[WC] Al5Cd in Pmma, orthorhombic: D(E) averaged from about 0.4 eV below to about 0.4 eV above E_F = 0.382 states/eV per atom
[r²SCAN] Cs3RbIr2Cl2Br10 in Pmm2, at 8 GPa: D(E) averaged from about 0.4 eV below to about 0.4 eV above E_F = 0.518 states/eV per atom, maximum site-projected spin moment = 0.543 μ_B
[r²SCAN] AlCrRh4Ga2 in P4/mmm, tetragonal, at 6 GPa: D(E) averaged from about 0.4 eV below to about 0.4 eV above E_F = 0.445 states/eV per atom, maximum site-projected spin moment = 3.058 μ_B
[r²SCAN] IrAlO4 in P-421m, tetragonal: D(E) averaged from about 0.4 eV below to about 0.4 eV above E_F = 0.342 states/eV per atom, energy relative to the ordered I41md structure = 10.51 meV/atom
[HLE17] SrNiPdGaSi in Pma2: D(E) averaged from about 0.4 eV below to about 0.4 eV above E_F = 0.567 states/eV per atom
[revTPSS] TiCu3Al8 in C222, orthorhombic, at 12 GPa: D(E) averaged from about 0.4 eV below to about 0.4 eV above E_F = 0.374 states/eV per atom
[GGA-PBEsol] Fe6Cu3PdNi2 in P4/mmm, tetragonal: D(E) averaged from about 0.4 eV below to about 0.4 eV above E_F = 0.816 states/eV per atom, spin polarisation in the vicinity of the Fermi level = -48.60 %, maximum site-projected spin moment = 2.713 μ_B
[HSE] Sr6LiMgIn4 in C2/m, monoclinic: D(E) averaged from about 0.4 eV below to about 0.4 eV above E_F = 0.607 states/eV per atom
[HSE12] La6Bi3PSe2 in C2/m, monoclinic: D(E) averaged from about 0.4 eV below to about 0.4 eV above E_F = 0.285 states/eV per atom
[mTASK] LuWO4 in C2/c, monoclinic: D(E) averaged from about 0.4 eV below to about 0.4 eV above E_F = 0.327 states/eV per atom
[GGA-PBEsol] La2Rh2SiGeN2 in Imma, orthorhombic, at 7.5 GPa: D(E) averaged from about 0.4 eV below to about 0.4 eV above E_F = 0.372 states/eV per atom
[GGA-PBEsol] In6AlP3As4 in R3m, rhombohedral: D(E) averaged from about 0.4 eV below to about 0.4 eV above E_F = 0.443 states/eV per atom